Calculated properties

Calculations on orthorhombic Ta5VFeIr (space group No. 25) with HSE06 hybrid DFT yield an average volume per atom of 15.9 Å^3/atom.
With DFT-LDA, we obtain for the (110) surface plane of orthorhombic CsRbTe3 (space group No. 36) (d_slab = 20.5 Å) a calculated band gap Eg of 0.68 eV.
Calculations on Al2Ga3P5 (space group Imm2) with DFT (PBEsol) (remark: doubtful) yield a me* of 0.35 mₑ.
With r2SCAN meta-GGA, we obtain for the (100) surface plane of tetragonal Sc2CuGa2 (space group No. 127) (d_slab = 6.4 Å) a mean density of states in a window of roughly ±0.2 eV centred on EF of 0.890 states/eV per atom.
Calculations on CsICl6 (space group R-3m) with SCAN yield a harmonic mean of the directional hole effective masses of 1.046 mₑ.
Calculations on monoclinic Ba3Cu2Si4 (space group No. 12) with DFT-LDA yield an average volume per atom of 23.7 Å^3/atom.
Calculations on Ge2As2Te5 (space group P-3m1) with r2SCAN0 yield a calculated widest band gap in the vicinity of the Fermi level of 0.969 eV and a calculated energy gap between occupied and unoccupied states of 0.969 eV.
Calculations on the (010) surface plane of monoclinic NaBi2NbO6 (space group No. 14) (d_slab = 6.0 Å) with r2SCAN meta-GGA yield a γ_surf of 0.55 J m⁻².
Calculations on the (100) surface plane of tetragonal CaRuCuSi2 (space group No. 119) (d_slab = 9.9 Å) with HSE06 hybrid DFT yield a calculated band gap Eg of 0.00 eV.
Calculations on tetragonal Ca2HFBr2 (space group No. 115) with HSE06+D3(BJ) yield a bulk modulus B0 of 34 GPa.
Calculations on AuAg5 (space group P-62m) with PET-OMat-S (machine-learned potential) yield an average volume per atom of 17.9 Å^3/atom.
Calculations on the (10-10) surface plane of hexagonal TiIr3 (space group No. 194) (d_slab = 9.5 Å) with HISS yield a calculated band gap Eg of 0.00 eV.
With r2SCAN meta-GGA, we obtain for neutral Pt(i) in hexagonal Y3PtAl3Ge2 (space group No. 189) (calculated in a cell of 27 atoms) a greatest distance moved by any host atom of 0.475 Å.
Calculations on the (110) surface plane of monoclinic ZnGa4Al5 (space group No. 10) (d_slab = 8.1 Å) with HSEsol yield a work function of 4.36 eV.
With PET-MAD-S 1.6+D3(BJ) (machine-learned potential), we obtain for triclinic ordered Mg0.25Hg0.25Zn0.5Te0.5Se0.5 (space group No. 1) a polycrystalline transverse sound velocity of 1.871 km/s and a Debye temperature (elastic) of 206.3 K.
Calculations on neutral V(Mg) (12-fold site) in MgZn2-type BaMg2 (36-atom simulation cell, Ba-rich chemical potentials) with vdW-DF3-opt2 yield a ΔEf of 0.68 eV.
With r2SCAN meta-GGA, we obtain for Ce substituting for V in VRh3 (space group Pm-3m) (1 in 8) a substitution energy E_sub of -0.33 eV.
With HSE06 hybrid DFT, we obtain for neutral Y(Pt) in orthorhombic YRhPt (space group No. 74) (calculated in a cell of 36 atoms) a mean density of states in a window of roughly ±0.4 eV centred on EF of 0.565 states/eV per atom.
With r2SCAN meta-GGA, we obtain for Sb(P) (site 2 of 3) in tetragonal Ga4BP5 (space group No. 119) (1/25 substitution) a unit-cell parameter a of 3.725 Å, a lattice parameter c of 26.90 Å, a ⟨d⟩ from the doped site to its 4 NNs of 2.449 Å and a per-atom volume change ΔV/V0 of 1.478 %.
Calculations on a neutral O vacancy (next to 2 Ti) in Ba3Ti2PbO9 (space group P-3m1) (30-atom cell) with r2SCAN meta-GGA yield a mean outward relaxation of the nearest neighbours around the defect of -0.007 Å and a greatest distance moved by any host atom of 2.608 Å.
Calculations on the (101) surface plane of tetragonal PdS (space group No. 131) (d_slab = 12.1 Å) with HISS yield an E_vac − E_CBM of 4.79 eV.
With r2SCAN+rVV10, we obtain for trigonal Pt7Ni2 (space group No. 162) a mean density of states in a window of roughly ±0.4 eV centred on EF of 0.904 states/eV per atom, a spin polarization near the Fermi level of -28.37 % and a largest local spin magnetic moment μ_spin of 1.223 μB.
With r2SCAN meta-GGA, we obtain for Ni(Fe) in hexagonal Fe3Al2Ge (space group No. 194) (1/18 substitution) a mean density of states in a window of roughly ±0.4 eV centred on EF of 0.492 states/eV per atom, a spin polarization near the Fermi level of -19.02 %, a net spin magnetisation per cell of 32.21 μB and a largest local spin magnetic moment μ_spin of 2.215 μB.
With DFT-LDA, we obtain for rhombohedral Ca2ZrPbO6 (space group No. 146) a calculated widest band gap in the vicinity of the Fermi level of 2.580 eV and a calculated energy gap between occupied and unoccupied states of 2.580 eV.
Calculations on the (100) surface plane of tetragonal AgZn2AlSe4 (space group No. 121) (d_slab = 14.4 Å) with HSE06 hybrid DFT yield a γ_surf of 0.58 J m⁻².
With r2SCAN meta-GGA, we obtain for neutral V(F) in monoclinic RbGeFBr2 (space group No. 11) (calculated in a cell of 40 atoms) a calculated energy gap between occupied and unoccupied states of 1.686 eV.
Calculations on Pd(Pt) in cubic CaLaPt4 (space group No. 216) (1/16 substitution) with r2SCAN meta-GGA yield a mean density of states in a window of roughly ±0.4 eV centred on EF of 0.561 states/eV per atom.
With DFT (PBEsol), we obtain for Sc4InAl (space group P-6m2) a bulk modulus B0 of 74 GPa.
Calculations on neutral Ba(i) in rhombohedral Ba8Rh3Ag (space group No. 166) (calculated in a cell of 24 atoms) with HSE06 hybrid DFT yield a mean density of states in a window of roughly ±0.4 eV centred on EF of 0.575 states/eV per atom.
Calculations on the (110) surface plane of triclinic Ag2PdCoF6 (space group No. 2) (d_slab = 6.4 Å) with PBEsol+DMFT yield a calculated band gap Eg of 1.01 eV.
With BEEF-vdW, we obtain for the (010) surface of Pb3Zn2S2Te3 (space group Cm) (8.2 Å film) an E_vac − E_CBM of 4.06 eV.
Calculations on the (001) surface of MgH2OCl2 (space group Pnma) (11.3 Å film) with HSE12 yield a calculated band gap Eg of 4.17 eV.